Simulation summary

- Si₀.₅Ge₀.₅(100)-(2×1):H with one H bonded to each dimer atom versus amorphous SiO₂ with 4.1 OH per square nanometre, initial uptake of SiH3Cl with no inhibitor, precursor partial pressure 10 Pa: transition-state theory on ωB97M-V//r2SCAN+rVV10 (no better than guessing on published processes) (remark: r2SCAN+rVV10 missed its lab check on sticking probabilities; first steps on ideal surfaces, not a film's selectivity; one patch of a glass that a learned potential made; the slab has a lower form; this approach missed its lab check on selectivity) log10 of the uptake rate on H-terminated SiGe over that on SiO2 (400 °C) -6.6, log10 of the uptake rate on H-terminated SiGe over that on SiO2 (500 °C) -5.5, log10 of the uptake rate on H-terminated SiGe over that on SiO2 (600 °C) -4.7